| compound | case | method | remark | vacuum work function [eV] |
|---|---|---|---|---|
| NdLaTe$_{6}$ | freestanding sheet | GGA-PBEsol | doubtful | 4.98 |
| TiZrPTe$_{2}$ | freestanding sheet | DFT-LDA | - | 5.25 |